DFT results

| Compound | Symmetry | System | Functional | Remark | Result |
|---|---|---|---|---|---|
| beta-Si₃N₄ | - | pair made of a H interstitial defect and an O interstitial defect, total magnetic moment 1 μB for q = 0 and 0 μB for q = -1, metastable configuration at q = 0 | r²SCAN | one charge is never the lowest (negative U); from an extrapolated curve; such values missed their lab check | energy released on relaxing charge state 0 from the equilibrium geometry of charge state -1 to its own 1.06 eV; Huang–Rhys factor S for relaxation in charge state 0 from the geometry of charge state -1 23 |
| Nb | Im-3m | Te on Nb's site | RPBE + defect scattering theory | - | specific residual resistivity (dilute limit) 5.84 μΩ cm per at.% |
| adsorbed AlHI on Mo(110) | - | - | rev-vdW-DF2 | an adsorbate has partly split; some starts fell apart, so it may be short-lived | shortest Al–Mo bond length between adsorbate and surface 2.61 Å; shortest H–Mo bond length between adsorbate and surface 1.87 Å; shortest I–Mo bond length between adsorbate and surface 2.88 Å; d(Al–H) in the adsorbate 1.81 Å; d(Al–I) in the adsorbate 3.09 Å |
| bare NiAl(110) | - | S atom (bonded to 2 O, and to Ni of the surface) of intact adsorbed SO2, coverage 1.08 per nm² | RPBE ΔSCF on r²SCAN+rVV10 geometries | not checked against measurements | ΔBE(S 2p3/2) vs. S bonded to 2 O in gas-phase SO₂, after adding the work function Φ of the adsorbate-free surface -5.36 eV |